Compound & Symmetry & System & Functional & Result \\
\hline
Co5Ru3 & Pmm2 & +3% biaxial strain in the (010) plane, other dimensions held & DFT (LDA) & average nearest-neighbor distance 2.479 Å; minimum first-shell coordination distance d_min of Co 2.467 Å; longest Co–neighbour distance in the first coordination sphere 2.665 Å \\
Ga2InSb3 & P3m1 & - & PET-MAD-S 1.6+D3(BJ) (machine-learned potential) & enthalpy of formation -0.18 eV/atom \\